Computed values

BaLaSn₂Zn₂ (P3̄m1, no. 164) by GGA-PBEsol => density 6.404 g/cm^3, mean NN distance 2.908 Å, lattice parameter a 4.568 Å, cell parameter along the c axis 9.245 Å, average distance from the La site to its 12 nearest neighbors 3.317 Å